DFT results

| Crystal | Space group | Method | B_0 [GPa] |
|---|---|---|---|
| orthorhombic AlGa2PAs2 | No. 44 | PBEsol | 75 |
| orthorhombic ordered CaS0.2Se0.8 | No. 71 | PBEsol | 54 |
| LuYO4 | Cm | PET-OMat-S+D3(BJ) (machine-learned potential) | 159 |
| cubic PbAl3 | No. 221 | PBEsol | 57 |
| CuSnSb2 | Cmmm | PET-MAD-S 1.6 (machine-learned potential) | 64 |
| cubic GaIrV6 | No. 200 | PET-OMat-S (machine-learned potential) | 195 |
| hexagonal Pd3NaB | No. 191 | HSE06 | 116 |
| Cd2PbSe2S2 | Fmm2 | PET-OMAD-S (machine-learned potential) | 26 |
| orthorhombic ZnHgCdS3 | No. 44 | Stillinger-Weber (force field) | 72 |
| monoclinic Zn3Hg2MgS6 | No. 8 | PBEsol | 68 |
| tetragonal TiLaO | No. 129 | HSE06 | 106 |
| trigonal ordered HfS0.5SeTe0.5 | No. 156 | BEEF-vdW | 19 |